DFT results

crystal  space group  case  method  remark  result  measured
YAgAl  P-6m2  (11-20) surface, 4.6 Å film  MACE-MPA-0 (machine-learned potential)  doubtful: the cells may differ in a second way, such as a distortion that only some of them made, so their differences needn't come from the stated change  surface energy 1.09 J/m²  -
BaLaAu4  I-4m2  (100) surface, 4.2 Å film  HISS  -  computed band gap 0.00 eV  -
FrInO$_2$  I-42d  -  MS-PBEl  doubtful: it includes the strain energy of another functional's geometry  energy of formation -1.36 eV per atom  -
Ti6Ni7  R-3m  -  DFT-PBEsol  -  density of states within about 0.4 eV of the Fermi level 1.120 states/eV per atom  -
Bi$_4$S$_5$Se(0 1 0) surface  C2/m  8.1 Å thick layer  PBEsol+D3  doubtful: it includes the strain energy of another functional's geometry  surface energy 0.48 J/m²  -
Ni2Ga2Al  -  (11-20) film, about 8 Å thick (on the ordered crystal's own axes), with In for the outermost Al  HISS  -  work function 4.68 eV  -
Lu$_2$ScCuO$_6$  P-1  -  MACE-MPA-0+D3(BJ) (machine-learned potential)  -  shear modulus (Hill average) 76.09 GPa; Young's modulus (Hill average) 199.1 GPa; highest zone-centre vibration of the computed cell 639.2 cm⁻¹; energy of mixing from Lu3CuO6 and Sc3CuO6 in the P-1 structure -3.354 meV/atom; Poisson's ratio (Hill average) 0.308; longitudinal speed of sound in a polycrystal 5.918 km/s  -
PtAu15  P-6m2  -  SevenNet-0 (machine-learned potential)  -  shear modulus (Hill average) 11.77 GPa; Young's modulus (Hill average) 34.34 GPa; elastic constant C11 162.5 GPa; elastic constant C12 135.6 GPa; elastic constant C13 129.8 GPa; elastic constant C33 157.5 GPa  -
SrCrF4  I4/mcm  neutral F vacancy, 24-atom cell  hybrid DFT (HSE06)  -  largest shift of a host atom 0.104 Å  -
AlCo$_7$Si$_8$  P1  intermediate pair  DFT (r2SCAN)  -  interaction energy of the pair (negative for attraction) 0.171 eV  -
HgGaTeI  P3m1  -  rVV10  -  mean electron mass 0.13 electron masses  -
uranium trioxide(1 0 0) surface  P2$_1$2$_1$2$_1$  10.4 Å thick layer  hybrid DFT (HSE06)  -  computed band gap 3.68 eV  bulk UO3 (phase not stated): band gap 2.3 eV